DFT results

We ran r2SCAN meta-GGA on PtSbAs in P21/c and found that its a-axis length is 6.463 angstrom, its b lattice parameter is 6.270 angstrom, its lattice parameter c is 6.469 angstrom, its theoretical density is 10.22 g/cc, its nearest-neighbor distance averaged over all atoms is 2.558 angstrom and its lattice angle β of the conventional cell is 103.9 degrees.

When Ir2Co in C2/m is calculated with optPBE-vdW, the density of states within about 0.2 eV of the Fermi energy is 1.230 states/eV per atom, the spin polarization near the Fermi level is -2.39 % and the maximum atom-resolved spin moment is 1.453 Bohr magnetons.

When Fe7InN2 in Fm-3m is calculated with PBEsol+DMFT, the largest screened d-shell local moment in the paramagnetic phase is 2.812 Bohr magnetons and the largest instantaneous d-shell magnetic moment is 2.950 Bohr magnetons.

We ran r2SCAN+SOC on the (001) face of Y2InN in Cmcm (12.0 Å thin film) and found that its E_vac − EF is 3.01 eV.

When the (11-20) face of La2RhPtP2 in P-6m2 (6.2 Å thin film) is calculated with GAM, the computed VBM–CBM gap is 0.00 eV.

We ran MACE-MPA-0 (machine-learned potential) on the (100) face of TaNbPd in P4/nmm (6.5 Å thin film) and found that its γ_surf is 2.38 J m-2.

When H4Mn2P2SO9 in P1 (middle dopant–dopant configuration) is calculated with DFT (PBEsol) (remark: not the ground state; doubtful: the reference from which the result counts may be unsound), the pairwise interaction energy ΔE_int (positive = repulsive) is 0.312 eV.

When the (010) face of Mo2SiGe3 in Cm (9.8 Å thin film) is calculated with vdW-DF3-opt1 (remark: doubtful: it includes the strain energy of another functional's geometry), the γ_surf is 2.32 J m-2.